{"formula": "wurtzite aluminium nitride", "sg": "P6₃mc, hexagonal", "case": "(Be_{Al} + Y_{Al}) complex, charge 0, spin 1/2, about C1 symmetry, nucleus: Al with 4 N at 1.88 to 1.90 Å, 4.37 Å from the atom with the most spin", "xc": "PBEsol on HSE06 geometries", "²⁷Al quadrupolar coupling constant [MHz]": -1.55, "spin density integrated over the atom's Voronoi cell [electrons]": 0.016}